Calculated properties

Q: What does r2SCAN+rVV10 give for AlGeNi2 [P4/mmm, no. 123] (remark: doubtful: the cell and its end members may not have kept one structure)?
A: The ΔH_mix relative to NiAl (Pm-3m) and NiGe (Pm-3m) is -27.27 meV atom⁻¹.